Computed values

crystal & symmetry & system & method & result \\
\hline
CdScInO$_{4}$(11$\bar{2}$0) surface & R3m, #160 & d$_{slab}$ = 7.0 Å & DFT (PBE) & average nearest-neighbor distance ⟨d$_{NN}$⟩ 2.083 Å; height difference between the highest and lowest nuclei in the film 5.770 Å; shortest interatomic contact 1.923 Å \\
VTaC$_{2}$(10$\bar{1}$0) surface & R$\bar{3}$m, #166 & d$_{slab}$ = 5.3 Å & DFT (PBEsol) & average nearest-neighbor distance ⟨d$_{NN}$⟩ 1.964 Å; height difference between the highest and lowest nuclei in the film 4.238 Å; shortest interatomic contact 1.893 Å \\
K2Au2GeSe4 & Fddd & (001) surface, 11.8 Å film & DFT (PBE) & average nearest-neighbor distance ⟨d$_{NN}$⟩ 2.657 Å; height difference between the highest and lowest nuclei in the film 8.960 Å; shortest interatomic contact 2.408 Å \\
α-cristobalite silicon(IV) oxide(001) surface & - & d$_{slab}$ = 5.3 Å & DFT (PBEsol) & average nearest-neighbor distance ⟨d$_{NN}$⟩ 1.582 Å; shortest interatomic contact 1.531 Å \\
γ-CuTi-type TiAg(100) surface & - & d$_{slab}$ = 10.2 Å & DFT (PBE) & average nearest-neighbor distance ⟨d$_{NN}$⟩ 2.798 Å; height difference between the highest and lowest nuclei in the film 8.822 Å; shortest interatomic contact 2.666 Å \\
half-Heusler TiNiSi(110) surface & - & d$_{slab}$ = 5.9 Å & DFT (PBEsol) & average nearest-neighbor distance ⟨d$_{NN}$⟩ 2.317 Å; height difference between the highest and lowest nuclei in the film 3.896 Å; shortest interatomic contact 2.299 Å \\
rock salt silver monochloride(001) surface & - & d$_{slab}$ = 16.3 Å & r2SCAN meta-GGA & average nearest-neighbor distance ⟨d$_{NN}$⟩ 2.749 Å; height difference between the highest and lowest nuclei in the film 14.03 Å; shortest interatomic contact 2.714 Å \\
PtZnSn$_{2}$(10$\bar{1}$0) surface & P$\bar{3}$m1, #164 & d$_{slab}$ = 3.8 Å & DFT (PBE) & average nearest-neighbor distance ⟨d$_{NN}$⟩ 2.656 Å; height difference between the highest and lowest nuclei in the film 1.999 Å; shortest interatomic contact 2.616 Å \\
LaYO3 & P-3m1 & (11-20) surface, 7.5 Å film & r2SCAN meta-GGA & average nearest-neighbor distance ⟨d$_{NN}$⟩ 2.240 Å; height difference between the highest and lowest nuclei in the film 6.134 Å; shortest interatomic contact 2.105 Å \\
Ta$_{4}$SeS(110) surface & P4mm, #99 & d$_{slab}$ = 4.7 Å & DFT (PBEsol) & average nearest-neighbor distance ⟨d$_{NN}$⟩ 2.566 Å; height difference between the highest and lowest nuclei in the film 3.301 Å; shortest interatomic contact 2.464 Å \\
CoNiSi$_{2}$(110) surface & P4/mmm, #123 & d$_{slab}$ = 11.8 Å & DFT (PBEsol) & average nearest-neighbor distance ⟨d$_{NN}$⟩ 2.344 Å; height difference between the highest and lowest nuclei in the film 9.941 Å; shortest interatomic contact 2.251 Å \\
monoclinic indium(II) selenide & - & 2D form, 1 ML & PBE+D3(BJ) & average nearest-neighbor distance ⟨d$_{NN}$⟩ 2.665 Å; out-of-plane distance between the outermost atoms 3.426 Å; cell parameter a 4.032 Å; unit-cell edge length b 11.09 Å \\
beta-moly disilicide(0001) surface & P6$_{2}$22, #180 & d$_{slab}$ = 11.0 Å & DFT (PBEsol) & average nearest-neighbor distance ⟨d$_{NN}$⟩ 2.493 Å; height difference between the highest and lowest nuclei in the film 8.827 Å; shortest interatomic contact 2.437 Å \\
PtPd$_{2}$Hg(010) surface & C2/m, #12 & d$_{slab}$ = 7.3 Å & DFT (PBE) & average nearest-neighbor distance ⟨d$_{NN}$⟩ 2.725 Å; height difference between the highest and lowest nuclei in the film 6.231 Å; shortest interatomic contact 2.640 Å \\
LiAlO$_{2}$ (lithium aluminium oxide) & P4$_{1}$2$_{1}$2, #92 & (001)-oriented surface, d$_{slab}$ = 9.4 Å & DFT (PBEsol) & average nearest-neighbor distance ⟨d$_{NN}$⟩ 1.767 Å; height difference between the highest and lowest nuclei in the film 8.016 Å; shortest interatomic contact 1.670 Å \\
BiSb3SeTe5 & Cm & (010) surface, 4.3 Å film & DFT (PBE) & average nearest-neighbor distance ⟨d$_{NN}$⟩ 2.757 Å; height difference between the highest and lowest nuclei in the film 4.617 Å; shortest interatomic contact 2.583 Å \\
WC-type niobium(III) nitride(11$\bar{2}$0) surface & - & d$_{slab}$ = 11.8 Å & DFT (PBE) & average nearest-neighbor distance ⟨d$_{NN}$⟩ 2.177 Å; height difference between the highest and lowest nuclei in the film 10.16 Å; shortest interatomic contact 2.056 Å \\
La$_{2}$Co$_{3}$(110) surface & Cmce, #64 & d$_{slab}$ = 4.3 Å & DFT (PBEsol) & average nearest-neighbor distance ⟨d$_{NN}$⟩ 2.552 Å; height difference between the highest and lowest nuclei in the film 3.236 Å; shortest interatomic contact 2.355 Å \\
Y$_{2}$BiO$_{2}$(100) surface & I4/mmm, #139 & d$_{slab}$ = 7.8 Å & DFT (PBE) & average nearest-neighbor distance ⟨d$_{NN}$⟩ 2.371 Å; height difference between the highest and lowest nuclei in the film 5.916 Å; shortest interatomic contact 2.122 Å \\
TiVSi2 & Cmmm & (010) surface, 4.2 Å film & DFT (PBEsol) & average nearest-neighbor distance ⟨d$_{NN}$⟩ 2.514 Å; height difference between the highest and lowest nuclei in the film 2.090 Å; shortest interatomic contact 2.497 Å \\
HfZrO$_{4}$ (hafnium zirconate) & P2$_{1}$, #4 & (001)-oriented surface, d$_{slab}$ = 15.8 Å & DFT (PBE) & average nearest-neighbor distance ⟨d$_{NN}$⟩ 2.061 Å; height difference between the highest and lowest nuclei in the film 15.07 Å; shortest interatomic contact 1.929 Å \\
CoPtNi(001) surface & P2/m, #10 & d$_{slab}$ = 19.2 Å & DFT (PBE) & average nearest-neighbor distance ⟨d$_{NN}$⟩ 2.539 Å; height difference between the highest and lowest nuclei in the film 16.98 Å; shortest interatomic contact 2.510 Å \\
MnFeCo2 & Imm2 & (010) surface, 8.0 Å film & DFT (PBEsol) & average nearest-neighbor distance ⟨d$_{NN}$⟩ 2.381 Å; height difference between the highest and lowest nuclei in the film 6.159 Å; shortest interatomic contact 2.336 Å \\
Li (elemental lithium) & - & (110) slab, thickness ≈ 10 Å, Pb substituted for the outermost Li & DFT (PBEsol) & average nearest-neighbor distance ⟨d$_{NN}$⟩ 2.975 Å; out-of-plane distance between the outermost atoms 7.430 Å; substituent–host NN distance in the slab 3.014 Å \\